Simulation summary

Crystal & Symmetry & Functional & Result \\
\hline
Ag$_3$GeSr & P4/nmm, #129 & DFT (r2SCAN) & ρλ product along the least favorable axis 25.5 ×10⁻¹⁶ Ω m² \\
AgAl$_6$Ga$_3$ & Cmc2$_1$, #36 & DFT (r2SCAN) & ρλ product along the least favorable axis 14.7 ×10⁻¹⁶ Ω m² \\
CrMn2FeN & P4/mmm & DFT (r2SCAN) & ρλ product along the least favorable axis 14.2 ×10⁻¹⁶ Ω m²; degree of spin polarization of the current 14 % \\
CaPt2AlSi & I-4m2 & DFT (r2SCAN) & ρλ product along the least favorable axis 21.9 ×10⁻¹⁶ Ω m² \\
Al$_8$Au$_4$BaSi & P4mm, #99 & DFT (r2SCAN) & ρλ product along the least favorable axis 84.0 ×10⁻¹⁶ Ω m² \\
AlGa$_2$Sc$_3$ & Cmmm, #65 & DFT (r2SCAN) & ρλ product along the least favorable axis 21.7 ×10⁻¹⁶ Ω m² \\
Cu$_3$GaSr$_3$ & C2/m, #12 & DFT (r2SCAN) & ρλ product along the least favorable axis 50.8 ×10⁻¹⁶ Ω m² \\
ScTa5C4 & C2/m & DFT (r2SCAN) & ρλ product along the least favorable axis 30.5 ×10⁻¹⁶ Ω m² \\
PPd$_8$Si$_2$ & C2/m, #12 & DFT (r2SCAN) & ρλ product along the least favorable axis 24.9 ×10⁻¹⁶ Ω m² \\
Hf$_6$NbSn$_2$ & P$\bar{6}$2m, #189 & DFT (r2SCAN) & ρλ product along the least favorable axis 52.1 ×10⁻¹⁶ Ω m² \\
AlHf$_3$Mn$_8$ & Cm, #8 & DFT (r2SCAN) & ρλ product along the least favorable axis 41.7 ×10⁻¹⁶ Ω m²; degree of spin polarization of the current 0.0 % \\
In$_3$Pt$_2$Zr$_3$ & P$\bar{6}$2m, #189 & DFT (r2SCAN) & ρλ product along the least favorable axis 33.4 ×10⁻¹⁶ Ω m² \\
RuTa$_4$ & I4/m, #87 & DFT (r2SCAN) & ρλ product along the least favorable axis 13.9 ×10⁻¹⁶ Ω m² \\
Cu$_6$SnZn & P$\bar{6}$m2, #187 & DFT (r2SCAN) & ρλ product along the least favorable axis 10.0 ×10⁻¹⁶ Ω m² \\
InRh$_4$VZn$_2$ & P4/mmm, #123 & DFT (r2SCAN) & ρλ product along the least favorable axis 26.2 ×10⁻¹⁶ Ω m² \\
B$_2$Ru$_5$SnY$_2$ & P4/mbm, #127 & DFT (r2SCAN) & ρλ product along the least favorable axis 20.4 ×10⁻¹⁶ Ω m² \\
CuInPPd$_4$ & P4/mmm, #123 & DFT (r2SCAN) & ρλ product along the least favorable axis 15.8 ×10⁻¹⁶ Ω m² \\
CaMg$_4$Zn$_2$ & R$\bar{3}$m, #166 & DFT (r2SCAN) & ρλ product along the least favorable axis 17.3 ×10⁻¹⁶ Ω m² \\
Fr2CuCrSe4 & Fddd & r2SCAN+rVV10 & ρλ product along the least favorable axis 223 ×10⁻¹⁶ Ω m²; degree of spin polarization of the current 99 % \\
AuTa$_2$W & Cmmm, #65 & DFT (r2SCAN) & ρλ product along the least favorable axis 20.5 ×10⁻¹⁶ Ω m² \\
MgPd$_5$Si$_2$Y & P4/mmm, #123 & DFT (r2SCAN) & ρλ product along the least favorable axis 38.8 ×10⁻¹⁶ Ω m² \\
V2CrPd8 & C2/m & DFT (r2SCAN) & ρλ product along the least favorable axis 25.3 ×10⁻¹⁶ Ω m²; degree of spin polarization of the current 20 % \\
Ba3ScTa2O9 & P-3m1 & DFT (r2SCAN) & ρλ product along the least favorable axis 27.3 ×10⁻¹⁶ Ω m² \\
Ni$_3$Si$_2$Y$_2$ & C2/m, #12 & DFT (r2SCAN) & ρλ product along the least favorable axis 22.9 ×10⁻¹⁶ Ω m² \\